First-principles data

DFT (r2SCAN) run on LuIrH3 (Cmcm) finished: Vzz(Lu) = 7.54 ×10²¹ V/m², EFG asymmetry (Lu) = 0.62, absolute value of eQV_zz/h at the lutetium nucleus = 636 MHz, maximum lutetium nuclear quadrupole resonance (NQR) frequency = 131 MHz
DFT (r2SCAN) run on Sc₄CoRh₃ (Pmmm) finished: ⟨q_Bader⟩(Sc) = 1.54 e, ⟨q_Bader⟩(Co) = -1.22 e, ⟨q_Bader⟩(Rh) = -1.64 e